Ga at the symmetric [1-210] tilt grain boundary with (10-11) boundary plane in hcp Ru, Ru substitutional site, 2.3 Å off the boundary plane, 1 solute/0.66 nm² by DFT-r2SCAN (remark: this method missed its lab check) → energy of the segregated solute minus that of the solute on a substitutional site in bulk Ru -0.18 eV
Hf at the coincidence-site interface formed by Ru(0001) and low (α) quartz SiO2(0001) with O termination, solute on the most compressed Ru site, one per 0.82 nm², 13:4 cell match, 13.9° rotation, SiO2 strain -0.9% and -0.9% by DFT-r2SCAN (remark: not checked against measurements; an idealized interface, with no sites tried inside the SiO2) → energy of the segregated solute minus that of the solute on a substitutional site in bulk Ru -2.95 eV
V at the Ru(0001)/TiN(111) coincidence interface with Ti-terminated TiN, solute on the most compressed Ru site, one per 1.01 nm², 16:13 cell match, 13.9° rotation, TiN strain 0.3% and 0.3% by DFT-r2SCAN (remark: not checked against measurements; an idealized interface, with no sites tried inside the TiN) → energy of the segregated solute minus that of the solute on a substitutional site in bulk Ru -0.07 eV